According to HSE06 on r2SCAN geometries, an O atom (bonded to 2 Ga and 1 Zn; 2.83 Å from the defect) at interstitial H (charge -1; as H on metal; nearest metals In at 1.8 Å, Ga at 2.8 Å, In at 3.1 Å, In at 3.1 Å and Zn at 3.2 Å) in InGaZnO4 in a low-density amorphous state at 4.75 g/cm³ (remark: such values missed their lab check; a learned potential made the glass; usually not the lowest form at this charge) has a C_Q (e²qQ/h) of ¹⁷O of 5.64 MHz.